Computed values

- BiCrO3 (space group Pnma): r2SCAN+U volumetric mass density 8.80 g/cm³, energy above the convex hull of competing phases 20 meV per atom [measured: BiCrO3 (perovskite, C2/c): density = 8.715 g/cm³ (from unit-cell volume)]
- tetragonal Ca4Mg3 (space group I4/mmm): DFT (r2SCAN) volumetric mass density 1.68 g/cm³, energy above the convex hull of competing phases 18 meV per atom, E_coh per atom 2.00 eV per atom, density of states at the Fermi energy 0.83 per eV per atom
- monoclinic Zr6N5 (space group C2/m): DFT (r2SCAN) volumetric mass density 7.08 g/cm³, energy above the convex hull of competing phases 6 meV per atom, E_coh per atom 7.07 eV per atom, density of states at the Fermi energy 0.40 per eV per atom
- tetragonal NaRe2O6 (space group P4/mmm): DFT (r2SCAN) volumetric mass density 7.48 g/cm³, energy above the convex hull of competing phases 27 meV per atom, E_coh per atom 5.53 eV per atom, density of states at the Fermi energy 0.23 per eV per atom
- YAl3N4 (space group Cm): DFT (LDA) volumetric mass density 3.94 g/cm³, energy above the convex hull of competing phases 266 meV per atom
- orthorhombic LiZr31Ga16 (space group Fmm2): DFT (r2SCAN) volumetric mass density 6.72 g/cm³, energy above the convex hull of competing phases 33 meV per atom, E_coh per atom 5.14 eV per atom, density of states at the Fermi energy 0.84 per eV per atom
- tetragonal Zr4TaAl3 (space group I4/mcm): DFT (r2SCAN) volumetric mass density 6.53 g/cm³, energy above the convex hull of competing phases 37 meV per atom, E_coh per atom 5.60 eV per atom, density of states at the Fermi energy 0.60 per eV per atom
- magnesioferrite (MgFe2O4): DFT (r2SCAN) volumetric mass density 4.41 g/cm³, energy above the convex hull of competing phases 77 meV per atom, E_coh per atom 5.20 eV per atom [measured: density = 4.506 g/cm³]
- Hf3Os (space group Immm): DFT (r2SCAN) volumetric mass density 15.49 g/cm³, energy above the convex hull of competing phases 27 meV per atom, E_coh per atom 7.20 eV per atom, density of states at the Fermi energy 0.78 per eV per atom
- tetragonal Sc2Ru5AlSi2 (space group P4/mbm): DFT (r2SCAN) volumetric mass density 7.63 g/cm³, energy above the convex hull of competing phases -7 meV per atom, E_coh per atom 6.00 eV per atom, density of states at the Fermi energy 0.60 per eV per atom
- tetragonal CaMg8Cu4 (space group I4/mmm): DFT (r2SCAN) volumetric mass density 3.33 g/cm³, energy above the convex hull of competing phases 44 meV per atom, E_coh per atom 2.48 eV per atom, density of states at the Fermi energy 0.41 per eV per atom
- rhombohedral LiBa2Zn16 (space group R3m): r2SCAN+rVV10 volumetric mass density 6.72 g/cm³, energy above the convex hull of competing phases 71 meV per atom, E_coh per atom 1.90 eV per atom, density of states at the Fermi energy 0.40 per eV per atom
- GdNiO2 (space group C2/m): r2SCAN+U volumetric mass density 6.41 g/cm³, energy above the convex hull of competing phases 297 meV per atom
- orthorhombic HfPt2 (space group Cmcm): r2SCAN+rVV10 volumetric mass density 18.53 g/cm³, energy above the convex hull of competing phases 66 meV per atom, E_coh per atom 7.42 eV per atom, density of states at the Fermi energy 0.55 per eV per atom
- hexagonal HfBe2 (space group P6/mmm): r2SCAN+rVV10 volumetric mass density 8.37 g/cm³, energy above the convex hull of competing phases 6 meV per atom, E_coh per atom 5.01 eV per atom, density of states at the Fermi energy 0.49 per eV per atom [measured: density = 8.322 g/cm³ (X-ray density)]
- monoclinic Rb2Ir3O8 (space group C2/m): DFT (r2SCAN) volumetric mass density 6.95 g/cm³, energy above the convex hull of competing phases 5 meV per atom, E_coh per atom 4.62 eV per atom
- monoclinic Bi3InS6 (space group P2_1/m): r2SCAN+rVV10 volumetric mass density 6.21 g/cm³, energy above the convex hull of competing phases 56 meV per atom, E_coh per atom 3.36 eV per atom
- Ni15ZnGe4 (space group P4/mmm): DFT (r2SCAN) volumetric mass density 9.30 g/cm³, energy above the convex hull of competing phases 5 meV per atom, E_coh per atom 4.56 eV per atom, density of states at the Fermi energy 0.54 per eV per atom
- triclinic Na4PbO4 (space group P-1): DFT (r2SCAN) volumetric mass density 4.34 g/cm³, energy above the convex hull of competing phases 22 meV per atom, E_coh per atom 3.49 eV per atom
- tetragonal NbO2 (space group I4_1/a), treated as non-magnetic: DFT (r2SCAN) volumetric mass density 5.90 g/cm³, E_coh per atom 6.83 eV per atom [measured: NbO2 (tetragonal, I41/a): density = 5.9 g/cm³ (theoretical density), cohesive energy = 6.9272 eV per atom (0 K)]
- spinel CdIn2O4: DFT (r2SCAN) volumetric mass density 6.93 g/cm³, energy above the convex hull of competing phases -17 meV per atom, E_coh per atom 4.14 eV per atom [measured: density = 6.92 g/cm³ (spinel, powder)]
- monoclinic MoSb2O6 (space group C2/m): r2SCAN+rVV10 volumetric mass density 5.96 g/cm³, energy above the convex hull of competing phases 116 meV per atom, E_coh per atom 4.81 eV per atom
- tau-boride Ni21Sn2B6: DFT (r2SCAN) volumetric mass density 8.84 g/cm³, energy above the convex hull of competing phases -25 meV per atom, E_coh per atom 5.11 eV per atom, density of states at the Fermi energy 0.55 per eV per atom
- hexagonal GaTi3N2 (space group P6_3/mmc): DFT (r2SCAN) volumetric mass density 5.68 g/cm³, energy above the convex hull of competing phases 21 meV per atom, E_coh per atom 5.93 eV per atom, density of states at the Fermi energy 0.58 per eV per atom